{"formula": "SnTe2", "sg": "P63mc", "case": "-3% biaxial strain in the (0001) plane", "xc": "LDA", "remark": "doubtful: it relaxed to a cell whose proportions differ from the given one's by over 8%", "average volume per atom [Å3/atom]": 28.6}